When a (1 1 0)-oriented surface of lautite (CuAsS) (7.1 Å slab) is calculated with PBEsol, the surface energy σ is 0.63 J/m2.
When the Pd5Sn(1 1 0) surface (space group C2/m, monoclinic) (10.8 Å slab) is calculated with rev-vdW-DF2 (remark: doubtful: it includes the strain energy of another functional's geometry), the surface energy σ is 1.68 J/m2.
When the (11-20) surface of LiBaAlF6 (space group P312) (7.7 Å film) is calculated with r2SCAN, the surface energy σ is 0.67 J/m2.
When the RaF2(1 1 0) surface (space group Fm-3m, cubic) (9.0 Å slab) is calculated with HISS (remark: doubtful: it includes the strain energy of another functional's geometry), the surface energy σ is 0.41 J/m2.